| crystal | space group | method | calculated min. direct gap (G0W0, incl. SOC) [eV] | smallest vertical gap minus band gap by single-shot GW including spin-orbit effects [eV] |
|---|---|---|---|---|
| Se3 Y2 | C2/c, no. 15 | G₀W₀@r2SCAN (with r2SCAN's spin-orbit coupling added) | 2.64 | 0.11 |
| Se2 Te1 | C2, no. 5 | G₀W₀@r2SCAN (with r2SCAN's spin-orbit coupling added) | 1.13 | 0.05 |
| NbSb3O8 | P-1 | G₀W₀@r2SCAN (with r2SCAN's spin-orbit coupling added) | 3.93 | 0.39 |
| Al2 As3 In1 | Cmc2_1, no. 36 | G₀W₀@r2SCAN (with r2SCAN's spin-orbit coupling added) | 2.21 | 0.00 |
| H2 K1 N1 | P2_1/m, no. 11 | G₀W₀@r2SCAN | 5.07 | 0.00 |
| Br4 Li2 Pd1 | Cmce, no. 64 | G₀W₀@r2SCAN (with r2SCAN's spin-orbit coupling added) | 1.95 | 0.02 |
| B4 Ga3 In1 O12 | R32, no. 155 | G₀W₀@r2SCAN (with r2SCAN's spin-orbit coupling added) | 5.63 | 0.26 |
| B1 Na3 O3 | P6_3/m, no. 176 | G₀W₀@r2SCAN | 6.07 | 0.00 |
| SnTaO4 | C2/c | G₀W₀@r2SCAN (with r2SCAN's spin-orbit coupling added) | 3.99 | 0.03 |
| Pb4 S5 Si1 | P1, no. 1 | G₀W₀@r2SCAN (with r2SCAN's spin-orbit coupling added) | 1.50 | 0.29 |
| As1 Cl1 Hg2 | Pmma, no. 51 | G₀W₀@r2SCAN (with r2SCAN's spin-orbit coupling added) | 1.17 | 0.00 |
| As1 Ga1 In1 P1 | R3m, no. 160 | G₀W₀@r2SCAN (with r2SCAN's spin-orbit coupling added) | 1.12 | 0.00 |
| As6 Ge5 O25 | R-3c, no. 167 | G₀W₀@r2SCAN (with r2SCAN's spin-orbit coupling added) | 6.06 | 0.00 |
| Rh1 Se1 Si1 | P2_1/c, no. 14 | G₀W₀@r2SCAN (with r2SCAN's spin-orbit coupling added) | 1.28 | 0.11 |
| In1 S3 Si1 | P-31m, no. 162 | G₀W₀@r2SCAN (with r2SCAN's spin-orbit coupling added) | 3.05 | 0.76 |
| AgZn2AlTe4 | P-42m | G₀W₀@r2SCAN (with r2SCAN's spin-orbit coupling added) | 1.71 | 0.00 |